Simulation summary

MgCdS₂ [P4̄m2] | LDA | E_mix (ref. MgS and CdS, both F4̄3m): -1.924 meV per atom